DFT-r2SCAN run on orthorhombic FeNi7B4 (Cmm2, orthorhombic), +3% [001]/[010] shear strain finished: magnetic moment = 0.23 μB per atom
DFT-r2SCAN run on hexagonal LuPo (P63/mmc, hexagonal) finished: density of states within about 0.2 eV of the Fermi level = 0.652 states/eV per atom, shear modulus (Hill average) = 27.41 GPa, Young's modulus (Hill average) = 70.81 GPa, elastic constant C11 = 90.30 GPa, elastic constant C12 = 38.49 GPa, elastic constant C13 = 39.05 GPa
AM05 run on tetragonal Na2H4BO4Cl (P4/nmm, tetragonal) finished: calculated band gap = 4.84 eV
HSE06+BSE run on tetragonal K3Mg2F7 (I4/mmm, tetragonal), ε_biax = -3% in the (001) plane finished: binding energy of the lowest direct exciton = 2.018 eV, energy of the lowest bright exciton = 7.483 eV, refractive index at 589 nm with excitons = 1.474
DFT-PBEsol run on orthorhombic Ni5SnAs2 (Immm, orthorhombic) (remark: without LO-TO splitting) finished: highest zone-center phonon = 292 cm⁻¹
DFT-PBEsol run on orthorhombic CoPt2NiAl4 (Cmmm, orthorhombic) finished: volume = 12.9 Å³ per atom
optPBE-vdW run on MgBi2Te4 (R-3m) finished: volume = 33.9 Å³ per atom
DFT-HSE06 run on Pb2FeNbO6 (Fm-3m) (remark: not the ground state) finished: magnetic moment = 0.50 μB per atom
optPBE-vdW run on monoclinic Co2Ni (C2/m, monoclinic) finished: magnetic moment = 1.29 μB per atom
TASK run on KFeSe3 (R-3m) finished: largest spin moment on one atom = 2.926 μB
DFT-r2SCAN run on orthorhombic ordered Ga0.6Al0.4P0.8Sb0.2 (Imm2, orthorhombic), ε_biax = +3% in the (001) plane finished: volume = 22.6 Å³ per atom
DFT-PBEsol run on GaSiGe2C3N (Pm) finished: volume = 11.4 Å³ per atom
PET-OMat-S (machine-learned potential) run on rhombohedral Pt2NiAl3 (R3m, rhombohedral) finished: shear modulus (Hill average) = 20.78 GPa, Young's modulus (Hill average) = 59.22 GPa, elastic constant C11 = 151.2 GPa, elastic constant C12 = 110.8 GPa, elastic constant C13 = 125.2 GPa, elastic constant C33 = 178.0 GPa
DFT-HSE06 run on tetragonal OsIn3 (P42/mnm, tetragonal) finished: calculated smallest direct gap = 1.224 eV, hole mass (harmonic mean over directions) = 0.543 m_e, shear modulus (Hill average) = 63.60 GPa, Young's modulus (Hill average) = 159.3 GPa, elastic constant C11 = 190.3 GPa, elastic constant C12 = 71.95 GPa
DFT-HSE06 run on tetragonal Ir2NiCuAl2 (P4mm, tetragonal), uniaxially strained by -3.6% along [110] finished: density of states within about 0.4 eV of the Fermi level = 0.277 states/eV per atom
DFT-HSE06 run on monoclinic LaY3Ge2Mo2O16 (C2, monoclinic), +3% (010) biaxial strain, out-of-plane dimension fixed finished: calculated smallest direct gap = 3.664 eV